tetragonal ordered HgTe0.5Se0.5 in P-4m2 by revTPSS (remark: doubtful: it includes the strain energy of another functional's geometry) => energy of mixing from HgTe and HgSe in the F-43m structure 9.384 meV/atom